Simulation summary

Calculations on a neutral Mn vacancy in cotunnite-type MnF2 (Pnma) (24-atom cell) with DFT (r2SCAN) (remark: not the ground state) yield a calculated widest gap near the Fermi level of 1.485 eV and a calculated gap between filled and empty levels of 0.370 eV. In experiments on undoped MnF2 (rutile, P42/mnm), the band gap is 9.0 eV.